With optB88-vdW, we obtain for Pd2Se3S (P21) (-0.75% biaxial strain in the (001) plane) (remark: doubtful) a density of states within about 0.4 eV of the Fermi energy of 0.226 states/eV per atom.
With DFT-PBE, we obtain for HfZrRe2Si2 (Amm2) (-2.25% uniaxial strain along [100]) a density of states within about 0.4 eV of the Fermi energy of 0.251 states/eV per atom, a strain energy E_s of 6.566 meV atom⁻¹ and a uniaxial stress σ (positive in tension) of -5.836 GPa.
Calculations on YTiZr2 (P3m1, trigonal) with DFT-PBE yield a density of states within about 0.4 eV of the Fermi energy of 1.328 states/eV per atom.
With PBE+D3(BJ), we obtain for Zr2SSe2Te (P3m1, trigonal) (+2% axial strain in the [1-100] direction) a density of states within about 0.4 eV of the Fermi energy of 0.447 states/eV per atom, a strain energy E_s of 2.336 meV atom⁻¹ and a uniaxial stress σ (positive in tension) of 1.604 GPa.
Calculations on Ba3Ru2O7 (I4/mmm, tetragonal) (under uniaxial strain of +2% in the [001] direction, other dimensions fixed) with DFT-PBEsol (remark: doubtful) yield a density of states within about 0.4 eV of the Fermi energy of 0.581 states/eV per atom and a maximum site-projected spin moment of 0.720 μB.
Calculations on Na5LiSe6 (P-62m, hexagonal) (at a pressure of 4.5 GPa) with optB86b-vdW (remark: doubtful: the k-mesh, or the interpolation on it, may be too coarse) yield a density of states within about 0.4 eV of the Fermi energy of 0.295 states/eV per atom.
Calculations on W3NbS7Se (P3m1, trigonal) ((0001)-plane biaxial strain: +2%) with r2SCAN+D3(BJ) (remark: doubtful) yield a density of states within about 0.4 eV of the Fermi energy of 0.188 states/eV per atom.
With DFT (r2SCAN), we obtain for Hf2Ti2AlN3 (P63/mmc, hexagonal) (ε_biax = +2% in the (0001) plane, all other strains zero) a density of states within about 0.4 eV of the Fermi energy of 0.297 states/eV per atom and a half-trace of the in-plane stress tensor (compression negative) of 8.901 GPa.
With rev-vdW-DF2, we obtain for Ga3B3N4P2 (P3m1, trigonal) (at a pressure of 4.5 GPa) a density of states within about 0.4 eV of the Fermi energy of 0.268 states/eV per atom.
Calculations on HfWTi2O8 (Cm, monoclinic) (+4.5% axial strain in the [010] direction) with DFT-PBEsol yield a density of states within about 0.4 eV of the Fermi energy of 0.311 states/eV per atom, a strain energy E_s of 22.73 meV atom⁻¹ and a uniaxial stress σ (positive in tension) of 12.86 GPa.
With DFT (LDA), we obtain for Ta2Ru2Ni3Si8 (R3m, rhombohedral) (ε_biax = +1.5% in the (0001) plane, all other strains zero) a density of states within about 0.4 eV of the Fermi energy of 0.485 states/eV per atom.
Calculations on In6N5P (P3m1, trigonal) ((0001)-plane biaxial strain: -1.6%) with DFT (LDA) yield a density of states within about 0.4 eV of the Fermi energy of 0.072 states/eV per atom.
With DFT-PBE, we obtain for Ni9Al3C (P4/mmm, tetragonal) ((001)-plane biaxial strain: +1.2%) (remark: doubtful: the average over energy may be far from the value at the Fermi level itself, and can even change the other way) a density of states within about 0.4 eV of the Fermi energy of 0.644 states/eV per atom.
Calculations on Si2GeSn (Cm, monoclinic) (ε_biax = +1% in the (001) plane, all other strains zero) with DFT-PBE yield a density of states within about 0.4 eV of the Fermi energy of 0.087 states/eV per atom, a strain energy E_s of 2.444 meV atom⁻¹ and a half-trace of the in-plane stress tensor (compression negative) of 1.516 GPa.
With WC, we obtain for CdSn2Se2Te (C2, monoclinic) (C2 site ordering, fraction of unlike pairs = 50%) a density of states within about 0.4 eV of the Fermi energy of 0.172 states/eV per atom.
With DFT-PBE, we obtain for NbSn3S8 (P-6m2, hexagonal) (remark: doubtful) a density of states within about 0.4 eV of the Fermi energy of 0.308 states/eV per atom.